First-principles data

When orthorhombic Sr2SnS4 [Ama2] is calculated with DD-r2SCANH with spin-orbit coupling, the calculated band gap is 4.31 eV.